{"formula": "HgInAlSe4", "sg": "I-4", "xc": "r2SCAN + spin-orbit coupling", "spin-splitting energy ΔE (VB) [meV]": 0.00, "linear-in-k valence-band spin-splitting parameter [eV Å]": 0.15, "conduction band spin-splitting energy [meV]": 0.00}
{"formula": "cubic double perovskite cesium silver indium bromide", "xc": "r2SCAN + spin-orbit coupling", "spin-splitting energy ΔE (VB) [meV]": 0.00, "linear-in-k valence-band spin-splitting parameter [eV Å]": 0.00, "conduction band spin-splitting energy [meV]": 0.00, "spin-splitting coefficient αCB [eV Å]": 0.00}
{"formula": "HfNaKBr₆", "sg": "P3̄1c", "xc": "r2SCAN + spin-orbit coupling", "spin-splitting energy ΔE (VB) [meV]": 0.00, "linear-in-k valence-band spin-splitting parameter [eV Å]": 0.00, "conduction band spin-splitting energy [meV]": 0.00, "spin-splitting coefficient αCB [eV Å]": 0.00}
{"formula": "ZrSi₂O₆", "sg": "C2/c", "xc": "r2SCAN + spin-orbit coupling", "spin-splitting energy ΔE (VB) [meV]": 0.00, "linear-in-k valence-band spin-splitting parameter [eV Å]": 0.00, "conduction band spin-splitting energy [meV]": 0.00, "spin-splitting coefficient αCB [eV Å]": 0.00}
{"formula": "C₂₂H₁₃ClN₂", "sg": "P1̄", "xc": "r2SCAN + spin-orbit coupling", "spin-splitting energy ΔE (VB) [meV]": 0.00, "linear-in-k valence-band spin-splitting parameter [eV Å]": 0.00, "conduction band spin-splitting energy [meV]": 0.00, "spin-splitting coefficient αCB [eV Å]": 0.00}
{"formula": "Ca₆As₂PCl₃", "sg": "C2/m", "xc": "r2SCAN + spin-orbit coupling", "spin-splitting energy ΔE (VB) [meV]": 0.00, "linear-in-k valence-band spin-splitting parameter [eV Å]": 0.00, "conduction band spin-splitting energy [meV]": 0.00, "spin-splitting coefficient αCB [eV Å]": 0.00}
{"formula": "InBa₂SbS₅", "sg": "Cmc2₁", "xc": "r2SCAN + spin-orbit coupling", "spin-splitting energy ΔE (VB) [meV]": 1, "conduction band spin-splitting energy [meV]": 0.00}
{"formula": "Ta₃SBr₄Cl₃", "sg": "P3m1", "xc": "r2SCAN + spin-orbit coupling", "spin-splitting energy ΔE (VB) [meV]": 17, "linear-in-k valence-band spin-splitting parameter [eV Å]": 0.08, "conduction band spin-splitting energy [meV]": 8, "spin-splitting coefficient αCB [eV Å]": 0.10}